Simulation summary

vdW-DF-C09 run on monoclinic ordered TaPTe0.5Se0.5 (space group C2, monoclinic) (remark: doubtful: it includes the strain energy of another functional's geometry) finished: ΔE_mix vs. Immm TaPSe and Immm TaPTe = 29.22 meV atom⁻¹
LDA run on monoclinic ordered TaPTe0.25Se0.75 (space group C2, monoclinic) (remark: doubtful: it includes the strain energy of another functional's geometry) finished: ΔE_mix vs. Immm TaPSe and Immm TaPTe = 19.57 meV atom⁻¹